{"formula": "threefold-coordinated O with a dangling bond (bonded to three Hf) near the a-HfO2/monolayer-MoS2 interface", "case": "1.4 Å into the amorphous HfO2 from interface 2, total charge 0, reaction: O-H → bare O + H on a nearby anion", "xc": "HSE06+D3(BJ) + transition-state theory with a kT/h prefactor", "remark": "one path at one site in one model; not checked against measurements", "base-10 logarithm of the zero-point-corrected forward rate in s⁻¹ at 125 °C": 11.0, "base-10 logarithm of the zero-point-corrected forward rate in s⁻¹ at 400 °C": 12.0, "log10(k_reverse [s⁻¹]) at 125 °C, incl. ZPE": 9.5, "log10(k_reverse [s⁻¹]) at 400 °C, incl. ZPE": 11.1}
{"formula": "regular Si-O bond near the interface of orthorhombic HfO2(100) on amorphous SiO2", "case": "0.6 Å into the amorphous SiO2 from interface 1, total charge 0, reaction: Si-O + H2 → Si-H + H-O", "xc": "HISS + transition-state theory with a kT/h prefactor", "remark": "one path at one site in one model; may include a change elsewhere in the stack; not checked against measurements", "base-10 logarithm of the zero-point-corrected forward rate in s⁻¹ at 125 °C": -25.3, "base-10 logarithm of the zero-point-corrected forward rate in s⁻¹ at 400 °C": -9.5, "log10(k_reverse [s⁻¹]) at 125 °C, incl. ZPE": 6.1, "log10(k_reverse [s⁻¹]) at 400 °C, incl. ZPE": 9.1}
{"formula": "a Si dangling bond (backed by two Si and one O) near the interface of Al2O3 on Si(001)", "case": "0.6 Å into the Si from interface 2, the lower (001) face of Si against Al2O3, total charge 0, reaction: Si-H → bare Si + H on a nearby anion", "xc": "RPBE + transition-state theory with a kT/h prefactor", "remark": "one path at one site in one model; the same calculation in HSE06 missed its lab check", "base-10 logarithm of the zero-point-corrected forward rate in s⁻¹ at 125 °C": -9.5, "base-10 logarithm of the zero-point-corrected forward rate in s⁻¹ at 400 °C": -0.1}
{"formula": "Ga3≡N• dangling bond near the Al2O3/GaN(0001) interface", "case": "1.0 Å into the GaN from interface 2, the N face, (000-1), of GaN against Al2O3, total charge 0, reaction: N-H + H′2 → N-H′ + HH′", "xc": "r2SCAN + transition-state theory with a kT/h prefactor", "remark": "one path at one site in one model; not checked against measurements", "base-10 logarithm of the zero-point-corrected forward rate in s⁻¹ at 125 °C": -24.7, "base-10 logarithm of the zero-point-corrected forward rate in s⁻¹ at 400 °C": -9.1, "log10(k_reverse [s⁻¹]) at 125 °C, incl. ZPE": -24.7, "log10(k_reverse [s⁻¹]) at 400 °C, incl. ZPE": -9.1}
{"formula": "near-interface V_O for SiO2 on the polar c-plane faces of 4H-SiC", "case": "3.1 Å into the amorphous SiO2 from interface 1, the Si face, (0001), of 4H-SiC against SiO2, total charge 0, reaction: Si-Si + HF → Si-F + H-Si", "xc": "r2SCAN+rVV10 + transition-state theory with a kT/h prefactor", "remark": "one path at one site in one model; not checked against measurements", "base-10 logarithm of the zero-point-corrected forward rate in s⁻¹ at 125 °C": 6.8, "base-10 logarithm of the zero-point-corrected forward rate in s⁻¹ at 400 °C": 9.5, "log10(k_reverse [s⁻¹]) at 125 °C, incl. ZPE": -17.0, "log10(k_reverse [s⁻¹]) at 400 °C, incl. ZPE": -4.6}
{"formula": "O vacancy near the interface of a SiO2 layer on the polar faces of GaN", "case": "1.2 Å into the amorphous SiO2 from interface 1, the Ga face, (0001), of GaN against SiO2, total charge 0, reaction: the O vacancy + H2 → 2 H on its cations", "xc": "r2SCAN+rVV10 + transition-state theory with a kT/h prefactor", "remark": "one path at one site in one model; more than one step, with one saddle converged; not checked against measurements", "base-10 logarithm of the zero-point-corrected forward rate in s⁻¹ at 125 °C": -8.6, "base-10 logarithm of the zero-point-corrected forward rate in s⁻¹ at 400 °C": 0.4, "log10(k_reverse [s⁻¹]) at 125 °C, incl. ZPE": -18.3, "log10(k_reverse [s⁻¹]) at 400 °C, incl. ZPE": -5.3}
{"formula": "O vacancy in the vicinity of the a-SiO2/a-Hf0.5Zr0.5O2 interface", "case": "5.6 Å into the amorphous Hf0.5Zr0.5O2 from interface 1, total charge +1, reaction: H in the O vacancy → the vacancy + H on a nearby anion", "xc": "HISS + transition-state theory with a kT/h prefactor", "remark": "one path at one site in one model; an end point may not be fully relaxed; may include a change elsewhere in the stack; a lower spin state wasn't relaxed; not checked against measurements", "base-10 logarithm of the zero-point-corrected forward rate in s⁻¹ at 125 °C": -21.5, "base-10 logarithm of the zero-point-corrected forward rate in s⁻¹ at 400 °C": -7.2, "log10(k_reverse [s⁻¹]) at 125 °C, incl. ZPE": 7.6, "log10(k_reverse [s⁻¹]) at 400 °C, incl. ZPE": 10.0}
{"formula": "Si dangling bond (backed by two Si and one O) near the interface of SiO2 on Si(001) under 1.5% biaxial compression", "case": "0.7 Å into the Si from interface 2, total charge 0, reaction: Si• + H2 → Si-H + H", "xc": "LC-ωPBE + transition-state theory with a kT/h prefactor", "remark": "one path at one site in one model; the released atom ends up bonded, not free; the same calculation in HSE06 missed its lab check", "base-10 logarithm of the zero-point-corrected forward rate in s⁻¹ at 125 °C": 5.6, "base-10 logarithm of the zero-point-corrected forward rate in s⁻¹ at 400 °C": 8.8, "log10(k_reverse [s⁻¹]) at 125 °C, incl. ZPE": 6.7, "log10(k_reverse [s⁻¹]) at 400 °C, incl. ZPE": 9.4}
{"formula": "Al2SiO5/GaN(0001) interface with a nearby oxygen vacancy", "case": "1.1 Å into the amorphous Al2SiO5 from interface 2, the N face, (000-1), of GaN against Al2SiO5, total charge +1, reaction: H in the O vacancy → the vacancy + H on a nearby anion", "xc": "HSE06 + transition-state theory with a kT/h prefactor", "remark": "one path at one site in one model; may include a change elsewhere in the stack; not checked against measurements", "base-10 logarithm of the zero-point-corrected forward rate in s⁻¹ at 125 °C": -15.6, "base-10 logarithm of the zero-point-corrected forward rate in s⁻¹ at 400 °C": -3.7, "log10(k_reverse [s⁻¹]) at 125 °C, incl. ZPE": -8.6, "log10(k_reverse [s⁻¹]) at 400 °C, incl. ZPE": 0.4}
{"formula": "a Si dangling bond (backed by three C) near the interface of Al2O3 on 4H-SiC(0001)", "case": "0.9 Å into the 4H-SiC from interface 1, the Si face, (0001), of 4H-SiC against Al2O3, total charge 0, reaction: Si-H + H′2 → Si-H′ + HH′", "xc": "r2SCAN + transition-state theory with a kT/h prefactor", "remark": "one path at one site in one model; the same calculation in HSE06 missed its lab check", "base-10 logarithm of the zero-point-corrected forward rate in s⁻¹ at 125 °C": -9.0, "base-10 logarithm of the zero-point-corrected forward rate in s⁻¹ at 400 °C": 0.2, "log10(k_reverse [s⁻¹]) at 125 °C, incl. ZPE": -8.9, "log10(k_reverse [s⁻¹]) at 400 °C, incl. ZPE": 0.2}
{"formula": "germanium dangling bond with three silicon neighbors near the interface between SiO2 and relaxed Si0.75Ge0.25(001)", "case": "0.5 Å into the Si0.75Ge0.25 from interface 2, total charge +1, reaction: Ge-H + H on an anion → bare Ge + H2", "xc": "HISS + transition-state theory with a kT/h prefactor", "remark": "one path at one site in one model; may include a change elsewhere in the stack; the same calculation in HSE06 missed its lab check", "base-10 logarithm of the zero-point-corrected forward rate in s⁻¹ at 125 °C": 5.0, "base-10 logarithm of the zero-point-corrected forward rate in s⁻¹ at 400 °C": 8.5, "log10(k_reverse [s⁻¹]) at 125 °C, incl. ZPE": 8.6, "log10(k_reverse [s⁻¹]) at 400 °C, incl. ZPE": 10.6}
{"formula": "a Ga dangling bond (backed by two As and one O) near the interface of Al2O3 on cation-terminated In0.5Ga0.5As(001)", "case": "0.5 Å into the In0.5Ga0.5As from interface 2, the lower cation-terminated (001) face of In0.5Ga0.5As against Al2O3, total charge 0, reaction: Ga• + H2S → Ga-SH + H", "xc": "HSE06 + transition-state theory with a kT/h prefactor", "remark": "one path at one site in one model; the dangling bond's spin starts on another atom; the released atom ends up bonded, not free; not checked against measurements", "base-10 logarithm of the zero-point-corrected forward rate in s⁻¹ at 125 °C": 2.2, "base-10 logarithm of the zero-point-corrected forward rate in s⁻¹ at 400 °C": 6.8}
{"formula": "O monovacancy close to the am-Al2O3/beta-Ga2O3(-201) heterointerface", "case": "0.8 Å into the β-Ga2O3 from interface 2, total charge +1, reaction: H in the O vacancy → the vacancy + H on a nearby anion", "xc": "HSE06 + transition-state theory with a kT/h prefactor", "remark": "one path at one site in one model; not checked against measurements", "base-10 logarithm of the zero-point-corrected forward rate in s⁻¹ at 125 °C": -10.3, "base-10 logarithm of the zero-point-corrected forward rate in s⁻¹ at 400 °C": -0.6, "log10(k_reverse [s⁻¹]) at 125 °C, incl. ZPE": -2.4, "log10(k_reverse [s⁻¹]) at 400 °C, incl. ZPE": 4.1}
{"formula": "regular Si-O bond near the interface of SiO2 on Si0.5Ge0.5(001) strained to Si", "case": "0.6 Å into the Si0.5Ge0.5 from interface 1, total charge 0, reaction: Si-O + NH3 → Si-NH2 + H-O", "xc": "r2SCAN + transition-state theory with a kT/h prefactor", "remark": "one path at one site in one model; the bonds that change differ from those named; more than one step, with one saddle converged; not checked against measurements", "base-10 logarithm of the zero-point-corrected forward rate in s⁻¹ at 125 °C": -7.3, "base-10 logarithm of the zero-point-corrected forward rate in s⁻¹ at 400 °C": 1.2}
{"formula": "O vacancy near the interface of HfO2/SiO2 on Si(110)", "case": "1.5 Å into the amorphous HfO2 from interface 2, the first interface of SiO2 with HfO2, total charge +1, reaction: H in the O vacancy → the vacancy + H on a nearby anion", "xc": "r2SCAN + transition-state theory with a kT/h prefactor", "remark": "one path at one site in one model; not checked against measurements", "base-10 logarithm of the zero-point-corrected forward rate in s⁻¹ at 125 °C": -17.4, "base-10 logarithm of the zero-point-corrected forward rate in s⁻¹ at 400 °C": -4.8}
{"formula": "regular O atom near the interface of Si4O5N2 on Si(001)", "case": "0.6 Å into the Si from interface 2, total charge +1, reaction: H in a bond of the channel → H on the interface's O", "xc": "r2SCAN + transition-state theory with a kT/h prefactor", "remark": "one path at one site in one model; an end point may not be fully relaxed; the reactants have a lower arrangement; not checked against measurements", "base-10 logarithm of the zero-point-corrected forward rate in s⁻¹ at 125 °C": -6.1, "base-10 logarithm of the zero-point-corrected forward rate in s⁻¹ at 400 °C": 1.9}